Task: estimate the WC result for cubic TaC (-0.8% biaxial strain in the (001) plane).
Answer: mean density of states in a window of roughly ±0.2 eV centred on E_F 0.319 states/eV per atom and mean Fermi speed 9.468 10⁵ m/s

Task: estimate the DFT (PBE) result for CuAsTe2 (space group R3m) (at 4 GPa).
Answer: mean density of states in a window of roughly ±0.2 eV centred on E_F 0.545 states/eV per atom and mean Fermi speed 6.995 10⁵ m/s

Task: estimate the DFT (PBE) result for Bi2TiInO6 (space group Amm2).
Answer: mean density of states in a window of roughly ±0.2 eV centred on E_F 0.330 states/eV per atom

Task: estimate the DFT (PBE) result for rock-salt HfN (space group Fm-3m) (at 10 GPa).
Answer: mean density of states in a window of roughly ±0.2 eV centred on E_F 0.301 states/eV per atom and mean Fermi speed 10.93 10⁵ m/s